{"compound": "Li2O", "space_group": "P42/mnm", "system": "N substituting for O, 1 in 8", "method": "r²SCAN", "total spin moment ms of the cell [Bohr magnetons]": 1, "largest local spin magnetic moment μ_spin [Bohr magnetons]": 0.711}
{"compound": "ordered MnAl₁.₅Ga₁.₅", "space_group": "C222, no. 21", "method": "LDA", "density of states within about 0.4 eV of the Fermi energy [states/eV per atom]": 0.507, "spin polarization ratio near the Fermi energy [%]": 15.64, "largest local spin magnetic moment μ_spin [Bohr magnetons]": 2.005}
{"compound": "Ga₄InPSb₄(11-20)", "space_group": "R3m, no. 160", "system": "4.3 Å film", "method": "HSE06", "calculated minimum direct energy gap [eV]": 2.001}
{"compound": "KCrO2", "space_group": "P63/mmc", "method": "HSEsol", "remark": "not the ground state", "calculated energy band gap [eV]": 4.0}
{"compound": "Cu₄Se₂SiSnTe₄", "space_group": "Cm, no. 8", "method": "PET-OMAD-S (machine-learned potential)", "Voigt–Reuss–Hill shear modulus [GPa]": 20.12, "polycrystalline Young's modulus (Hill) [GPa]": 54.10, "ω_max(Γ) of the simulation cell [cm⁻¹]": 340.0, "enthalpy of mixing ΔH_mix from the Cmc21 end members Cu₂SiSeTe₂ and Cu₂SnSeTe₂ [meV per atom]": 1.750, "VRH Poisson's ratio": 0.345, "longitudinal sound velocity vl (polycrystalline) [km s⁻¹]": 3.784}
{"compound": "triclinic CaGe₂O₅", "system": "substitutional barium on the calcium site, 1 in 4", "method": "DD-RSH-CAM+SOC", "calculated widest gap in the density of states around EF [eV]": 6.251, "calculated E_LUMO − E_HOMO [eV]": 6.251}
{"compound": "Al₅Sb₃Te₃", "space_group": "Pmm2, no. 25", "system": "neutral tellurium-on-antimony antisite (site 2 of 2), 44-atom cell, from the pure elements", "method": "HSE06", "remark": "doubtful: it includes the strain energy of another functional's geometry", "energy of formation [eV]": 1.0}
{"compound": "F₆SrTe", "space_group": "C2/m, no. 12", "method": "r²SCAN", "cell volume per atom [Å³/atom]": 23}
{"compound": "lead tin sulfide Pb₃SnS₄", "space_group": "P2₁/m, no. 11", "method": "HSE06", "calculated widest gap in the density of states around EF [eV]": 1.177, "calculated E_LUMO − E_HOMO [eV]": 1.177}
{"compound": "Ta3W12Mo", "space_group": "C2/m", "method": "GGA-PBEsol", "density of states within about 0.4 eV of the Fermi energy [states/eV per atom]": 0.410}
{"compound": "AsCu₃S₄", "space_group": "P-43m, no. 215", "system": "substitutional germanium on the arsenic site, 1 in 4", "method": "GGA-PBEsol", "density of states within about 0.4 eV of the Fermi energy [states/eV per atom]": 0.403}
{"compound": "Cu2Al3", "space_group": "P-3m1", "system": "Pd substituting for Cu, 1 in 12", "method": "MGGAC", "density of states within about 0.4 eV of the Fermi energy [states/eV per atom]": 0.231}
{"compound": "Sc₂Pd₂Sn intermetallic", "space_group": "P4/mbm, no. 127", "system": "(100) surface, 3.7 Å film", "method": "GGA-PBEsol", "surface energy γ [J m⁻²]": 1.5}
{"compound": "HgIn₄P₄S(11-20)", "space_group": "R3m, no. 160", "system": "4.2 Å film", "method": "HLE17", "CBM depth below vacuum [eV]": 4.3}
{"compound": "tantalum chromium molybdenum carbide TaCrMo₄C₄", "space_group": "P2/m, no. 10", "method": "HSE12", "calculated energy band gap [eV]": 0.0}
{"compound": "Y₅Ir₂Pb intermetallic", "space_group": "Fmmm, no. 69", "system": "neutral iridium vacancy (site 2 of 2), 32-atom cell", "method": "r²SCAN", "average outward relaxation of the first-neighbor shell around the defect [angstrom]": 0.072, "maximum host-atom displacement Δr_max [angstrom]": 0.126}